Calculated properties

formula & symmetry & case & theory & remark & ¹⁷⁷Hf isotropic hyperfine parameter a$_{iso}$ [MHz] & dipolar ¹⁷⁷Hf hyperfine coupling constant T (A∥ = a$_{iso}$ + 2T) [MHz] \\
\hline
HfZrO4 & Pc & interstitial N, polar orthorhombic phase, Hf and Zr in alternate (001) planes, charge -2, spin 1/2, about C1 symmetry, nucleus: Hf with 7 O at 2.06 to 2.35 Å and 1 N at 2.46 Å, 2.46 Å from the atom with the most spin & DD-PBE0 on HSE06 geometries & this charge is never the stable one; the isotropic part lacks core polarization & 30.3 & 4.89 \\
monoclinic hafnia & - & oxygen vacancy defect next to a titanium substitutional on hafnium, charge -1, spin 1/2, on the O site with 3 Hf at a mean 2.08 Å, about C1 symmetry, nucleus: Hf with 6 O at 2.03 to 2.27 Å, 3.31 Å from the atom with the most spin & DD-PBE0 on HSE06 geometries & hardly checked against measurements for such a metal; the isotropic part lacks core polarization & -36.1 & -1.73 \\
zircon-type hafnium silicate & - & silicon vacancy defect, charge -3, spin 1/2, about Cs symmetry, nucleus: Hf with 8 O at 1.91 to 2.35 Å, 4.5 Å from the atom with the most spin & DD-PBE0 on HSE06 geometries & this charge is never the stable one; the isotropic part lacks core polarization & 4.18 & 0.47 \\